Relaxed structures from a DFT study of the reaction Al-O + H2 → Al-H + H-O of one molecule with one Al-O bond in amorphous LaAlO3

They can include metastable forms, forms that only their symmetry keeps from distorting, and reference structures, such as a clean host or a free molecule. Many lattices were held, and may come from another functional. Learned potentials proposed many of the starting structures, and made any amorphous part.

A cell of the film with the gas or its products, at a minimum along the reaction's path (21 Al, 2 H, 21 La and 63 O atoms), relaxed in r2SCAN+rVV10:
107
Lattice="11.3085 -0.0974 0.2055 -0.0969 11.4172 0.0077 0.2044 0.0072 11.6078" pbc="T T T"
O 11.01 3.259 0.355
Al 9.399 4.25 0.47
La 3.572 5.92 0.498
O 1.021 5.957 0.532
Al 1.196 10.483 0.611
O 8.177 5.733 0.689
O 2.402 3.716 0.753
O 5.236 3.904 0.867
O 6.254 10.009 0.929
O 0.811 0.739 0.978
O 3.792 1.261 1.118
O 8.281 2.989 1.119
Al 0.619 4.401 1.308
Al 3.891 2.975 1.381
H 3.82 8.348 1.352
H 3.103 8.574 1.371
O 0.255 9.231 1.561
O 5.387 6.861 1.723
O 8.83 -0.072 1.8
La 10.121 7.194 1.752
O 10.23 4.875 2.028
Al 7.639 10.018 2.06
O 8.155 8.351 2.277
La 6.88 4.793 2.41
O 2.222 10.51 2.48
La 4.611 10.615 2.482
La 1.649 1.438 2.868
O 1.025 4.055 3.013
Al 0.744 9.799 3.134
La 8.26 1.647 3.17
O 6.114 2.184 3.232
O 3.614 3.203 3.156
O 3.275 5.961 3.157
Al 4.721 6.943 3.38
Al 2.552 4.519 3.748
O 6.859 10.437 3.673
O 4.133 8.556 3.831
O -0.016 11.191 3.827
O 8.264 3.967 4.209
O 9.902 6.882 4.167
O 3.888 0.799 4.273
Al 4.744 2.356 4.256
O 6.094 6.249 4.257
O 0.971 8.455 4.28
La 7.751 7.94 4.692
La 10.385 4.548 4.85
Al 2.667 8.55 4.855
O 0.326 2.177 5.018
O 9.066 0.979 5.299
Al 10.747 0.547 5.369
O 2.235 4.154 5.416
Al 10.873 7.673 5.422
O 2.663 10.049 5.747
O 4.992 3.052 5.803
Al 3.459 0.185 5.857
O 9.767 8.933 5.966
O 3.028 7.395 6.081
La 6.997 11.286 6.127
Al 1.492 2.749 6.216
La 7.026 4.269 6.277
O 11.28 6.33 6.469
O 8.039 6.432 6.609
O 2.52 1.405 6.706
O 6.705 8.851 6.758
O 4.754 11.35 6.915
O 10.977 -0.067 6.981
O 9.293 3.993 6.997
La 2.105 5.7 7.274
O 7.059 1.812 7.372
La 4.378 8.864 7.353
Al 9.843 9.935 7.406
O 0.824 3.552 7.587
Al 7.065 7.374 7.723
O 5.435 6.636 7.819
O 8.409 10.796 7.929
La 9.418 1.89 8.067
La 4.736 2.164 8.065
La 9.775 5.81 8.563
La 1.235 11.226 8.561
O 6.23 4.058 8.661
O 10.743 9.198 8.674
O 2.761 9.541 8.77
O 3.561 4.542 8.889
Al 5.125 5.384 9.015
O 7.973 7.332 9.207
O 0.826 5.799 9.271
O 11.232 1.418 9.572
O 2.863 1.433 9.761
La 1.39 3.34 9.874
O 5.214 9.069 9.906
La 7.04 10.76 10.013
O 8.357 1.322 10.177
O 5.459 1.103 10.301
O 9.283 4.197 10.251
Al 3.5 9.13 10.29
Al 10.421 9.146 10.39
O 5.487 6.017 10.592
Al 1.07 6.866 10.63
La 7.063 3.169 10.721
O 2.653 7.653 10.722
O 0.365 10.387 10.736
Al 3.875 0.739 11.02
O 10.812 7.543 10.967
O 8.864 9.672 10.971
La 7.075 7.59 11.429
O 3.095 10.493 11.397
La 10.23 0.884 11.618

A cell of the film with the gas or its products, at a minimum along the reaction's path (21 Al, 2 H, 21 La and 63 O atoms), relaxed in r2SCAN+rVV10:
107
Lattice="11.3085 -0.0974 0.2055 -0.0969 11.4172 0.0077 0.2044 0.0072 11.6078" pbc="T T T"
O 11 3.26 0.362
Al 9.396 4.257 0.476
La 3.576 5.918 0.495
O 1.022 5.954 0.524
Al 1.222 10.487 0.643
O 8.169 5.749 0.701
O 2.395 3.706 0.765
O 5.225 3.919 0.892
O 6.281 10.039 0.904
O 0.827 0.753 0.967
O 3.811 1.26 1.127
O 8.267 3.012 1.131
Al 0.615 4.403 1.312
Al 3.886 2.974 1.396
H 2.261 8.002 1.426
O 0.194 9.271 1.572
O 5.321 6.972 1.683
La 10.102 7.203 1.747
O 8.835 -0.056 1.834
O 10.23 4.887 2.029
H 2.782 8.031 1.963
Al 7.635 10.038 2.069
O 8.146 8.367 2.276
La 6.878 4.802 2.426
La 4.581 10.561 2.433
O 2.184 10.521 2.481
La 1.641 1.439 2.871
O 1.021 4.064 3.018
Al 0.706 9.813 3.145
La 8.269 1.678 3.173
O 3.588 3.161 3.173
O 3.323 5.907 3.162
O 6.144 2.295 3.255
Al 4.706 6.969 3.354
O 6.825 10.439 3.667
Al 2.554 4.5 3.757
O 4.058 8.559 3.795
O 11.273 11.114 4.044
O 8.281 3.999 4.214
O 6.096 6.301 4.216
O 9.901 6.898 4.171
O 3.954 0.762 4.263
Al 4.754 2.352 4.263
O 0.953 8.476 4.294
La 7.752 7.949 4.693
La 10.397 4.563 4.856
Al 2.64 8.565 4.88
O 0.316 2.195 5.027
O 9.052 0.997 5.303
Al 10.732 0.57 5.378
O 2.223 4.163 5.425
Al 10.863 7.681 5.435
O 4.977 3.048 5.816
O 2.658 10.06 5.774
Al 3.485 0.184 5.851
O 9.759 8.939 5.983
O 3.02 7.407 6.096
La 6.995 11.286 6.125
Al 1.493 2.751 6.221
La 7.038 4.243 6.285
O 11.28 6.339 6.479
O 8.027 6.425 6.613
O 2.533 1.407 6.681
O 6.697 8.852 6.755
O 4.762 11.348 6.931
O 10.966 -0.049 6.986
O 9.301 3.995 7.01
La 2.11 5.695 7.285
O 7.06 1.82 7.363
La 4.378 8.867 7.375
Al 9.844 9.947 7.417
O 0.843 3.537 7.608
Al 7.062 7.378 7.725
O 5.431 6.641 7.833
O 8.405 10.801 7.934
La 9.421 1.896 8.084
La 4.737 2.162 8.072
La 1.25 11.236 8.544
La 9.77 5.819 8.572
O 6.234 4.054 8.66
O 10.769 9.218 8.673
O 2.798 9.585 8.806
O 3.565 4.542 8.907
Al 5.131 5.38 9.021
O 7.977 7.365 9.207
O 0.823 5.797 9.27
O 11.237 1.407 9.582
O 2.869 1.411 9.78
La 1.392 3.325 9.897
O 5.236 9.05 9.927
La 7.057 10.769 10.02
O 8.36 1.339 10.187
O 5.47 1.103 10.306
O 9.273 4.215 10.259
Al 3.524 9.129 10.316
Al 10.468 9.166 10.393
O 5.513 5.996 10.599
Al 1.073 6.863 10.625
La 7.057 3.182 10.737
O 2.663 7.65 10.713
O 0.44 10.377 10.735
Al 3.894 0.727 11.034
O 10.821 7.553 10.964
O 8.936 9.762 10.971
La 7.052 7.604 11.429
O 3.158 10.462 11.47
La 10.236 0.838 11.62

A cell of the film with the gas or its products, at a minimum along the reaction's path (21 Al, 2 H, 21 La and 63 O atoms), relaxed in r2SCAN+rVV10:
107
Lattice="11.3085 -0.0974 0.2055 -0.0969 11.4172 0.0077 0.2044 0.0072 11.6078" pbc="T T T"
O 10.996 3.27 0.352
Al 9.387 4.219 0.499
La 3.544 6.063 0.539
O 0.962 5.991 0.558
O 8.195 5.693 0.747
Al 1.166 10.503 0.689
O 2.378 3.771 0.756
H 3.622 8.49 0.751
O 5.231 3.901 0.871
O 6.246 9.926 0.875
O 0.743 0.755 1.032
O 3.768 1.299 1.122
O 8.266 2.958 1.127
Al 0.621 4.397 1.32
Al 3.857 3.015 1.373
O 0.151 9.256 1.591
O 5.446 6.784 1.807
La 10.134 7.155 1.798
O 8.651 11.329 1.812
O 10.229 4.827 2.08
Al 7.583 9.987 2.073
O 8.149 8.329 2.255
La 4.461 10.41 2.364
La 6.832 4.745 2.454
O 2.127 10.496 2.513
La 1.646 1.435 2.898
O 1.029 4.033 3.029
La 8.281 1.649 3.167
O 3.611 3.187 3.169
O 3.249 5.944 3.183
Al 0.649 9.792 3.168
O 6.166 2.268 3.268
Al 4.698 6.908 3.418
O 6.788 10.342 3.673
Al 2.55 4.496 3.775
O 4.049 8.509 3.839
O 11.224 11.105 4.043
O 3.911 0.735 4.23
Al 4.751 2.306 4.236
O 8.269 3.972 4.238
O 9.847 6.864 4.197
O 6.046 6.228 4.35
O 0.908 8.448 4.306
La 7.698 7.925 4.706
La 10.383 4.522 4.844
Al 2.602 8.531 4.88
O 0.316 2.182 5.025
O 9.05 1.002 5.334
Al 10.73 0.561 5.389
O 2.233 4.149 5.448
Al 10.823 7.644 5.449
Al 3.468 0.166 5.829
O 4.997 2.969 5.804
O 2.632 10.034 5.785
O 9.734 8.914 5.989
O 2.942 7.404 6.139
La 6.976 11.278 6.111
Al 1.493 2.73 6.226
La 7.005 4.248 6.273
O 11.233 6.306 6.493
O 2.531 1.385 6.681
O 7.957 6.434 6.655
O 6.636 8.883 6.816
O 4.747 11.324 6.904
O 11.02 -0.071 6.982
O 9.257 3.99 7.011
La 2.045 5.678 7.325
La 4.281 8.871 7.392
Al 9.897 9.933 7.404
O 7.05 1.748 7.455
O 0.794 3.495 7.598
Al 7.008 7.401 7.761
O 5.361 6.723 7.933
O 8.459 10.797 7.891
La 9.461 1.899 8.062
La 4.728 2.144 8.069
La 9.698 5.794 8.573
La 1.293 11.208 8.6
O 6.198 4.088 8.653
O 10.808 9.199 8.672
O 3.527 4.542 8.895
O 2.99 9.684 8.993
Al 5.081 5.395 9.059
O 7.93 7.405 9.238
O 0.68 5.697 9.28
O 11.249 1.366 9.593
O 2.881 1.458 9.76
La 1.379 3.314 9.898
La 7.16 10.828 9.878
O 8.384 1.344 10.161
O 5.474 1.071 10.305
O 9.219 4.203 10.275
O 5.244 9.11 10.337
O 2.564 7.508 10.446
Al 10.458 9.155 10.389
O 5.487 6.009 10.638
Al 0.973 6.794 10.599
Al 3.43 9.047 10.608
La 7.034 3.171 10.727
O 0.419 10.355 10.761
O 8.937 9.821 10.914
Al 3.878 0.758 11.029
O 10.738 7.528 10.966
H 5.529 9.442 11.247
La 7.153 7.492 11.507
O 3.042 10.582 11.495
La 10.211 0.826 11.629

A cell of the film after the reaction (21 Al, 2 H, 21 La and 63 O atoms), relaxed in r2SCAN+rVV10:
107
Lattice="11.3085 -0.0974 0.2055 -0.0969 11.4172 0.0077 0.2044 0.0072 11.6078" pbc="T T T"
O 10.981 3.277 0.359
Al 9.371 4.233 0.508
O 0.954 6.002 0.573
La 3.517 6.098 0.557
H 3.871 8.501 0.585
O 2.361 3.786 0.749
Al 1.205 10.495 0.67
O 5.195 3.975 0.786
O 8.195 5.738 0.766
O 6.344 9.978 0.882
O 0.798 0.757 0.998
O 3.79 1.329 1.087
O 8.24 2.987 1.143
Al 3.858 3.048 1.341
Al 0.608 4.401 1.326
O 0.167 9.262 1.575
O 5.462 6.782 1.827
La 10.153 7.158 1.822
O 8.84 -0.056 1.872
O 10.217 4.831 2.089
Al 7.646 10.037 2.114
O 8.174 8.362 2.284
La 4.507 10.415 2.284
La 6.82 4.747 2.45
O 2.155 10.483 2.468
La 1.666 1.442 2.879
O 1.026 4.047 3.034
O 3.619 3.217 3.141
Al 0.673 9.803 3.15
La 8.269 1.677 3.197
O 6.144 2.296 3.178
O 3.248 5.966 3.182
Al 4.708 6.915 3.436
O 6.823 10.397 3.691
Al 2.55 4.512 3.768
O 4.059 8.526 3.803
O 11.271 11.116 4.05
O 3.913 0.751 4.19
Al 4.761 2.318 4.197
O 9.852 6.863 4.212
O 8.241 3.986 4.27
O 0.911 8.45 4.284
O 6.053 6.235 4.368
La 7.711 7.931 4.723
Al 2.611 8.54 4.849
La 10.369 4.527 4.883
O 0.321 2.194 5.023
O 9.059 1.009 5.344
Al 10.741 0.568 5.388
O 2.254 4.161 5.443
Al 10.832 7.658 5.453
O 2.631 10.047 5.745
Al 3.474 0.175 5.79
O 5.032 2.962 5.77
O 9.741 8.931 5.988
O 2.942 7.405 6.105
La 6.986 11.278 6.133
Al 1.506 2.743 6.214
La 6.991 4.293 6.312
O 11.233 6.32 6.504
O 2.543 1.393 6.655
O 8.002 6.46 6.687
O 6.638 8.878 6.79
O 4.75 11.335 6.871
O 10.993 -0.064 6.989
O 9.245 4 7.044
La 2.038 5.695 7.32
La 4.285 8.882 7.364
Al 9.874 9.937 7.418
O 7.046 1.789 7.46
O 0.817 3.507 7.592
O 5.386 6.657 7.84
Al 7.01 7.417 7.77
O 8.428 10.781 7.929
La 9.43 1.884 8.078
La 4.73 2.139 8.052
La 9.677 5.816 8.614
La 1.28 11.231 8.574
O 6.187 4.091 8.739
O 10.79 9.2 8.681
O 3.514 4.566 8.901
O 2.953 9.724 8.951
Al 5.067 5.411 9.052
O 0.677 5.707 9.29
O 7.889 7.44 9.278
O 11.237 1.384 9.594
O 2.884 1.477 9.746
La 1.371 3.327 9.899
O 5.206 8.818 9.878
H 5.288 7.815 9.951
La 7.121 10.721 9.978
O 8.371 1.264 10.192
O 5.472 1.001 10.273
O 9.193 4.192 10.292
Al 10.477 9.154 10.403
O 2.525 7.564 10.487
Al 3.478 9.057 10.532
O 5.377 6.272 10.553
Al 0.96 6.805 10.611
La 7.046 3.079 10.733
O 0.448 10.355 10.749
Al 3.874 0.764 11.008
O 10.721 7.522 10.975
O 8.971 9.811 10.976
O 3.103 10.566 11.472
La 10.233 0.806 11.634
La 7.172 7.591 11.624

A cell of the film with the gas or its products, at a minimum along the reaction's path (21 Al, 2 H, 21 La and 63 O atoms), relaxed in r2SCAN+rVV10:
107
Lattice="11.3335 0.2882 -0.0086 0.2871 11.6971 -0.0425 -0.0135 -0.0481 11.3917" pbc="T T T"
Al 6.607 5.733 0.009
Al 2.5 9.667 0.042
O 3.044 8.029 0.377
Al 10.666 9.228 0.39
Al 2.272 3.768 0.544
La 11.172 1.081 0.613
O 5.225 1.341 0.676
O 8.068 6.319 0.825
O 5.407 6.724 0.848
O 9.447 3.062 0.901
O 1.576 5.314 1.037
La 10.274 5.265 1.017
O 3.19 10.835 1.135
O 1.111 2.653 1.212
Al 5.379 3.02 1.162
O 3.741 3.539 1.448
Al 4.065 7.476 1.708
O 9.227 0.468 2.039
La 5.687 11.017 2.037
O 10.489 9.457 2.199
O 7.641 9.731 2.356
O 4.939 8.77 2.543
Al 9.125 10.608 2.613
O 6.314 3.05 2.651
La 7.148 7.524 2.688
Al 2.451 10.738 2.731
Al 1.818 5.717 2.791
O 0.883 0.224 2.853
O 3.363 6.542 2.993
La 2.492 2.061 3.109
La 8.732 2.627 3.055
O 0.433 6.724 3.111
O 9.457 4.922 3.171
Al 0.31 8.416 3.384
O 1.871 9.23 3.38
O 3.785 11.297 3.729
O 6.564 0.499 3.932
O 2.098 4.329 3.878
Al 6.009 2.151 4.147
O 9.011 10.651 4.421
O 4.367 2.376 4.584
O 5.884 6.982 4.584
O 8.9 7.465 4.551
Al 9.637 5.772 4.678
La 4.433 5.002 4.783
La 4.055 8.848 4.8
O 11.026 9.118 5.046
O 9.755 1.914 5.113
La 0.298 11.547 5.107
O 7.149 2.902 5.199
Al 9.258 9.069 5.226
Al 7.394 11.11 5.229
O 1.662 1.514 5.288
O 11.132 5.657 5.572
O 5.754 10.419 5.662
O 8.585 5.099 5.943
O 3.096 7.022 6.046
La 1.323 3.649 6.134
La 3.7 0.548 6.194
Al 8.367 2.144 6.18
O 7.884 9.429 6.3
O 2.456 10.492 6.437
La 7.308 6.845 6.548
O 7.494 0.59 6.614
O 3.388 4.081 6.636
La 0.748 7.23 6.664
O 5.395 5.616 7.014
Al 4.211 6.878 7.386
O 5.195 8.362 7.417
Al 6.338 9.754 7.363
O 11.142 11.94 7.359
O 9.495 7.126 7.749
O 9.004 2.555 7.787
La 10.043 4.842 7.844
O 0.893 5.414 8.121
O 5.668 11.304 8.083
Al 6.727 0.772 8.219
O 0.431 2.53 8.228
H 10.033 9.46 8.223
H 9.894 10.197 8.166
Al 10.437 1.635 8.326
O 3.284 1.783 8.334
La 4.572 3.991 8.596
La 1.417 10.435 8.567
O 6.187 2.366 8.665
O 1.074 8.211 8.691
O 7.218 9.219 8.95
O 3.714 6.523 9.02
Al 1.833 2.222 9.259
O 7.557 0.297 9.681
O 6.659 6.389 9.789
La 8.83 7.421 9.896
O 3.356 9.924 9.918
O 10.117 1.405 10.003
O 9.412 4.926 10.053
La 1.578 6.431 10.088
La 5.134 8.232 10.066
La 4.181 0.329 10.218
O 1.688 0.745 10.196
O 2.419 3.653 10.183
La 8.187 2.695 10.331
Al 7.67 10.385 10.274
O 9.119 9.675 11.03
O 6.108 10.247 11.14
O 6.205 3.973 11.35
O 10.82 7.496 11.297
O 0.74 9.854 11.334

A cell of the film after the reaction (21 Al, 2 H, 21 La and 63 O atoms), relaxed in r2SCAN+rVV10:
107
Lattice="11.3335 0.2882 -0.0086 0.2871 11.6971 -0.0425 -0.0135 -0.0481 11.3917" pbc="T T T"
O 6.209 4.03 0.007
Al 2.544 9.713 0.044
Al 6.59 5.734 0.075
Al 10.698 9.261 0.326
O 3.103 8.076 0.378
Al 2.245 3.73 0.521
La 11.137 1.085 0.659
O 5.399 1.332 0.69
O 8.072 6.31 0.872
O 5.422 6.749 0.901
O 9.404 3.04 0.963
O 1.651 5.311 1.002
La 10.321 5.251 1.072
O 3.271 10.907 1.107
O 1.022 2.705 1.236
Al 5.387 3.009 1.193
O 3.704 3.391 1.399
Al 4.084 7.521 1.745
O 10.532 9.473 2.113
La 5.756 11.024 2.05
O 9.319 0.473 2.251
O 7.708 9.751 2.371
O 5.014 8.779 2.581
O 6.239 3.168 2.726
Al 9.204 10.571 2.711
Al 2.528 10.729 2.704
Al 1.864 5.705 2.757
La 7.22 7.538 2.759
O 0.928 0.172 2.873
O 3.407 6.522 3
O 0.446 6.689 2.974
La 2.445 2.06 3.128
La 8.675 2.665 3.093
O 2.056 9.108 3.094
O 9.433 4.978 3.21
Al 0.438 8.401 3.186
O 3.828 11.255 3.76
O 6.637 0.618 3.908
O 2.108 4.332 3.87
Al 5.96 2.215 4.187
O 4.305 2.328 4.586
O 5.917 6.964 4.603
O 8.985 10.577 4.555
Al 9.667 5.8 4.729
O 8.976 7.511 4.717
La 4.448 4.999 4.791
La 4.091 8.84 4.787
O 11.228 9.199 4.758
O 9.665 1.979 5.147
La 11.565 11.874 5.119
Al 7.429 11.268 5.203
O 1.613 1.532 5.308
O 7.004 2.998 5.313
Al 9.544 9.085 5.415
O 11.177 5.736 5.586
O 5.934 10.371 5.638
O 8.654 5.028 5.98
O 3.092 7.036 6.036
La 1.317 3.702 6.148
La 3.639 0.554 6.213
Al 8.309 2.293 6.234
O 2.442 10.487 6.431
O 7.485 0.669 6.629
O 3.399 4.04 6.632
La 7.312 6.752 6.593
La 0.745 7.343 6.648
O 7.955 9.327 6.614
H 10.277 9.245 6.904
O 5.355 5.62 7.035
O 10.825 0.261 7.434
Al 4.184 6.897 7.396
O 5.16 8.382 7.414
H 8.519 9.274 7.413
Al 6.267 9.773 7.398
O 8.975 2.604 7.85
La 10.09 4.861 7.923
O 9.321 7.016 7.905
O 0.923 5.459 8.111
O 5.636 11.336 8.063
Al 6.697 0.805 8.226
O 0.415 2.527 8.24
O 3.258 1.748 8.342
Al 10.401 1.648 8.359
La 4.538 4.001 8.614
La 1.388 10.458 8.589
O 6.153 2.386 8.704
O 1.091 8.242 8.711
O 3.712 6.539 9.034
O 7.182 9.239 8.991
Al 1.814 2.203 9.264
O 7.534 0.312 9.673
O 6.626 6.363 9.842
O 3.384 9.962 9.908
O 10.098 1.421 10.044
La 8.786 7.385 10.023
O 9.456 4.906 10.141
La 1.58 6.454 10.092
La 5.124 8.226 10.104
O 2.404 3.64 10.165
La 4.188 0.354 10.267
O 1.681 0.764 10.255
Al 7.671 10.408 10.285
La 8.16 2.718 10.367
O 9.165 9.723 10.961
O 6.126 10.253 11.175
O 10.844 7.51 11.298
O 0.784 9.885 11.304

A cell of the film with the gas or its products, at a minimum along the reaction's path (21 Al, 2 H, 21 La and 63 O atoms), relaxed in r2SCAN+rVV10:
107
Lattice="11.3085 -0.0974 0.2055 -0.0969 11.4172 0.0077 0.2044 0.0072 11.6078" pbc="T T T"
O 10.996 3.183 0.451
Al 9.398 4.203 0.501
O 0.989 5.854 0.515
O 8.159 5.713 0.645
La 3.53 5.799 0.551
Al 1.215 10.431 0.651
O 5.178 4 0.797
O 0.81 0.7 0.944
O 6.249 9.992 0.878
O 2.438 3.621 0.984
O 8.231 2.984 1.138
O 3.811 1.225 1.177
Al 0.621 4.341 1.388
O 0.152 9.229 1.587
Al 4.162 2.882 1.674
O 5.297 6.919 1.726
La 10.093 7.159 1.741
O 8.734 -0.04 1.873
Al 7.601 9.988 2.043
O 10.191 4.85 2.06
O 8.124 8.315 2.224
La 6.848 4.847 2.374
O 2.163 10.443 2.433
La 4.516 10.496 2.424
La 1.652 1.456 2.82
O 5.772 2.462 2.779
O 0.943 4.07 3.119
La 7.978 1.657 3.2
O 3.271 5.863 3.195
Al 0.688 9.784 3.15
O 3.508 3.086 3.374
Al 4.644 6.934 3.385
O 6.788 10.294 3.658
Al 2.507 4.458 3.831
O 3.984 8.522 3.794
O 0.013 11.205 3.856
O 8.116 3.95 4.228
O 9.851 6.879 4.178
O 3.957 0.69 4.26
Al 4.872 2.253 4.324
O 6.046 6.286 4.272
O 0.907 8.459 4.326
La 7.723 7.931 4.64
H 6.372 1.46 4.858
La 10.302 4.516 4.859
Al 2.595 8.54 4.907
O 0.222 2.206 5.07
O 8.991 0.893 5.224
Al 10.687 0.551 5.353
O 2.126 4.171 5.507
Al 10.804 7.667 5.452
O 2.643 10.029 5.818
Al 3.479 0.159 5.856
O 4.957 3.12 5.857
O 9.709 8.958 5.979
O 2.998 7.381 6.12
La 7.011 11.073 6.07
Al 1.42 2.725 6.253
La 6.912 4.475 6.281
H 6.611 1.989 6.412
O 11.221 6.328 6.503
O 8.064 6.49 6.606
O 2.509 1.394 6.678
O 6.644 8.805 6.752
O 10.931 -0.034 6.991
O 9.203 4.012 7.032
O 4.755 11.336 6.954
O 7.004 1.816 7.3
La 2.054 5.687 7.298
La 4.335 8.849 7.406
Al 9.821 9.957 7.426
O 0.747 3.465 7.67
Al 7.063 7.382 7.737
O 5.472 6.551 7.784
O 8.375 10.797 7.958
La 9.486 1.933 8.113
La 4.587 2.197 8.117
La 9.77 5.81 8.603
La 1.228 11.201 8.566
O 6.19 4.008 8.678
O 10.736 9.207 8.675
O 2.72 9.485 8.834
O 3.534 4.507 8.901
Al 5.099 5.356 9.028
O 7.961 7.355 9.223
O 0.832 5.803 9.298
O 11.211 1.368 9.628
O 2.834 1.422 9.794
O 5.201 9.043 9.89
La 1.329 3.316 9.963
La 7.026 10.772 10.032
O 8.328 1.346 10.137
O 5.433 1.133 10.305
O 9.349 4.151 10.266
Al 3.497 9.107 10.348
Al 10.444 9.145 10.4
O 5.434 6.052 10.574
La 7.041 3.176 10.749
Al 1.072 6.857 10.672
O 0.433 10.328 10.739
O 2.636 7.672 10.879
O 10.804 7.53 10.97
O 8.928 9.783 10.986
Al 3.863 0.764 11.076
La 6.987 7.59 11.425
O 3.153 10.476 11.456
La 10.2 0.788 11.675

A cell of the film with the gas or its products, at a minimum along the reaction's path (21 Al, 2 H, 21 La and 63 O atoms), relaxed in r2SCAN+rVV10:
107
Lattice="11.3085 -0.0974 0.2055 -0.0969 11.4172 0.0077 0.2044 0.0072 11.6078" pbc="T T T"
O 11.021 3.194 0.459
Al 9.422 4.201 0.533
La 3.531 5.839 0.565
O 0.989 5.88 0.55
O 8.16 5.695 0.694
Al 1.211 10.411 0.656
O 5.174 4.041 0.777
O 0.813 0.684 0.939
O 6.265 9.985 0.873
O 2.448 3.638 0.969
O 3.779 1.226 1.18
O 8.271 2.97 1.156
Al 0.649 4.347 1.4
Al 4.144 2.902 1.606
O 0.126 9.23 1.591
O 5.285 6.972 1.735
La 10.091 7.153 1.765
O 8.754 -0.062 1.876
O 10.216 4.835 2.1
Al 7.606 9.976 2.054
O 8.127 8.304 2.227
La 6.839 4.85 2.412
O 2.155 10.416 2.42
La 4.515 10.443 2.408
O 5.794 2.421 2.651
La 1.663 1.444 2.811
O 0.987 4.076 3.134
La 8.005 1.64 3.181
O 3.301 5.86 3.205
Al 0.676 9.781 3.152
O 3.557 3.087 3.339
Al 4.652 6.955 3.402
O 6.783 10.261 3.658
Al 2.555 4.448 3.84
O 3.972 8.532 3.818
O 0.017 11.213 3.853
Al 4.885 2.122 4.147
O 3.862 0.651 4.221
O 8.12 3.94 4.241
O 9.841 6.869 4.19
O 6.061 6.312 4.271
O 0.898 8.453 4.324
H 6.286 1.269 4.623
La 7.714 7.983 4.675
La 10.319 4.513 4.829
Al 2.577 8.547 4.926
O 0.281 2.212 5.067
O 9.023 0.948 5.231
Al 10.713 0.573 5.355
O 2.265 4.14 5.529
Al 10.802 7.654 5.458
O 5.064 2.926 5.744
O 2.604 10.034 5.841
Al 3.448 0.161 5.859
O 9.719 8.949 5.985
H 5.834 2.356 6.129
O 3 7.385 6.126
La 6.986 11.221 6.132
Al 1.462 2.736 6.265
La 7.035 4.431 6.37
O 11.24 6.313 6.497
O 8.083 6.492 6.645
O 2.533 1.406 6.718
O 6.672 8.843 6.799
O 10.941 -0.038 6.983
O 4.721 11.332 6.956
O 9.233 4.013 7.051
O 6.909 1.885 7.217
La 2.07 5.688 7.31
La 4.353 8.857 7.397
Al 9.821 9.961 7.42
O 0.777 3.507 7.655
O 5.484 6.556 7.796
Al 7.073 7.396 7.762
O 8.404 10.839 7.977
La 9.411 1.896 8.104
La 4.639 2.124 8.232
La 9.798 5.829 8.631
La 1.223 11.193 8.556
O 6.211 4.02 8.732
O 10.729 9.197 8.672
O 2.735 9.494 8.83
O 3.557 4.486 8.887
Al 5.105 5.363 9.042
O 0.85 5.799 9.32
O 7.973 7.356 9.251
O 11.196 1.371 9.609
O 2.828 1.399 9.814
La 1.322 3.307 9.946
O 5.209 9.053 9.891
La 7.036 10.757 10.051
O 8.319 1.343 10.173
O 5.418 1.107 10.333
O 9.358 4.177 10.299
Al 3.504 9.103 10.341
Al 10.447 9.136 10.399
O 5.413 6.097 10.579
Al 1.07 6.859 10.691
O 0.443 10.312 10.734
La 7.077 3.196 10.788
O 2.63 7.68 10.879
O 10.792 7.517 10.971
O 8.94 9.787 10.989
Al 3.843 0.735 11.098
La 6.998 7.587 11.445
O 3.158 10.452 11.471
La 10.209 0.779 11.67

A cell of the film after the reaction (21 Al, 2 H, 21 La and 63 O atoms), relaxed in r2SCAN+rVV10:
107
Lattice="11.3085 -0.0974 0.2055 -0.0969 11.4172 0.0077 0.2044 0.0072 11.6078" pbc="T T T"
O 11.02 3.203 0.443
Al 9.418 4.21 0.524
La 3.539 5.821 0.538
O 1.004 5.881 0.553
O 8.176 5.731 0.687
Al 1.235 10.415 0.656
O 5.196 4.017 0.785
O 0.855 0.696 0.933
O 6.291 10.003 0.882
O 2.449 3.625 0.973
O 3.79 1.218 1.179
O 8.257 2.994 1.162
Al 0.641 4.353 1.389
Al 4.165 2.885 1.619
O 0.158 9.237 1.593
O 5.268 6.995 1.683
La 10.081 7.177 1.765
O 8.804 -0.058 1.88
O 10.217 4.852 2.082
Al 7.621 10.01 2.076
O 8.128 8.343 2.305
La 6.854 4.859 2.389
La 4.543 10.488 2.41
O 2.171 10.447 2.452
O 5.786 2.386 2.689
La 1.679 1.449 2.81
O 0.972 4.083 3.131
La 7.991 1.628 3.175
O 3.285 5.891 3.175
Al 0.685 9.799 3.158
O 3.554 3.107 3.332
Al 4.65 6.978 3.352
O 6.777 10.442 3.646
Al 2.541 4.476 3.794
O 3.995 8.552 3.81
O 0.006 11.229 3.848
Al 4.908 2.216 4.226
O 8.145 3.923 4.203
O 6.054 6.32 4.199
O 9.859 6.855 4.19
O 3.981 0.69 4.271
O 0.911 8.466 4.323
La 7.717 7.921 4.711
La 10.31 4.51 4.815
H 6.386 1.72 4.921
Al 2.596 8.563 4.911
O 0.306 2.222 5.069
O 9.03 0.988 5.252
Al 10.719 0.591 5.358
Al 10.829 7.641 5.449
O 2.332 4.145 5.515
H 3.913 3.701 5.749
O 4.776 3.21 5.756
O 2.629 10.053 5.825
Al 3.478 0.172 5.865
O 9.73 8.903 6.002
O 2.987 7.398 6.119
La 6.993 11.272 6.153
Al 1.477 2.745 6.267
La 7.069 4.159 6.36
O 11.247 6.293 6.491
O 7.998 6.349 6.623
O 2.555 1.421 6.704
O 6.696 8.807 6.773
O 10.955 -0.055 6.973
O 9.283 3.936 7.035
O 4.743 11.347 6.973
La 2.058 5.727 7.346
La 4.372 8.851 7.388
Al 9.842 9.935 7.417
O 7 1.819 7.454
O 0.826 3.535 7.655
Al 7.041 7.322 7.729
O 5.4 6.604 7.82
O 8.421 10.805 7.967
La 9.451 1.847 8.138
La 4.723 2.098 8.205
La 9.766 5.784 8.61
La 1.254 11.182 8.553
O 6.21 4.047 8.714
O 10.762 9.199 8.676
O 2.751 9.473 8.827
O 3.544 4.498 8.902
Al 5.094 5.37 9.035
O 7.964 7.308 9.209
O 0.829 5.795 9.328
O 11.252 1.366 9.614
O 2.869 1.382 9.799
La 1.378 3.294 9.95
O 5.227 9.053 9.905
La 7.06 10.758 10.045
O 8.373 1.311 10.227
O 9.33 4.166 10.293
Al 3.52 9.09 10.342
O 5.452 1.102 10.354
Al 10.468 9.135 10.401
O 5.434 6.078 10.578
Al 1.071 6.854 10.696
O 0.458 10.317 10.739
La 7.085 3.166 10.764
O 2.641 7.663 10.863
O 10.805 7.525 10.989
O 8.948 9.756 10.987
Al 3.868 0.725 11.093
La 6.993 7.597 11.415
O 3.174 10.441 11.475
La 10.245 0.776 11.68
